First-principles data

According to r²SCAN+rVV10, the HfMgO3(0001) surface (R-3, no. 148) has an ionization energy of 6.06 eV. At the r²SCAN+rVV10 level, SnZn3Mg8Te12 (P1, no. 1) shows a density of 4.34 g/cm³, an energy above competing phases of 56 meV/atom and a cohesive energy of 3.00 eV/atom. At the r²SCANh level, Zn7In16VO32 (P-43m) shows a formation energy of -1.79 eV/atom. According to r²SCAN, TaYGe (P4/nmm, no. 129) has a net magnetic moment of 0.22 μB/atom. At the r²SCAN level, Zr2UN3 (C2/m, no. 12) shows a shear modulus of 122 GPa and a Young's modulus of 311 GPa. According to the study of a defect (r²SCAN, against HSE06's band edges), the point defect As_Ge in Sr2GeO4 (Pna21, no. 33) has a defect's formation energy in mid-gap, under the growth that favours it of -0.70 eV. At the r²SCAN level, the Zn4NaAs3(10-14) surface (R-3m, no. 166) shows a surface energy of 0.37 J/m2. According to HSEsol, ScAuO2 (P63/mmc, no. 194) has a formation energy of -2.38 eV/atom. According to r²SCAN, Pb2Hf6Si (P-62m, no. 189) has a formation energy of -0.39 eV/atom. At the r²SCAN level, LaNiAs2 (I-4m2) shows a density of 7.03 g/cm³, an energy above competing phases of 41 meV/atom, a cohesive energy of 4.60 eV/atom and a states at Fermi level of 0.41 per eV per atom. At the r²SCAN level, the Ir8Fe3(113) surface (C2/m, no. 12) (remark: on (113), next to Ir) shows a barrier to splitting adsorbed H2O in r2SCAN of 0.84 eV, a barrier to splitting gaseous H2O in r2SCAN of 0.29 eV and a transition-state energy for splitting H2O in r2SCAN of 0.288 eV. At the HSE level, HgAg2GeSe2S2 (Pmn21, no. 31) (elements: metals) shows an energy of the cheapest swap of two unlike atoms of 0.18 eV. According to r²SCAN, the Pd4B(11-1) surface (C2/c, no. 15) has a surface energy of 1.56 J/m2. At the r²SCAN+rVV10 level, ZnAgCa (C2/m, no. 12) shows a formation energy of -0.28 eV/atom. At the r²SCAN+U level, MgCu23O24 (P-1, no. 2) shows a shear modulus of 36 GPa and a Young's modulus of 97 GPa. At the r²SCAN level, Ba6VO8 (Fm-3m) (remark: the magnetic order is undecided) shows a largest atomic moment of 0.82 μB, a magnetisation of 0.00 T and a lead of parallel spins over the best other order of -1 meV per magnetic atom.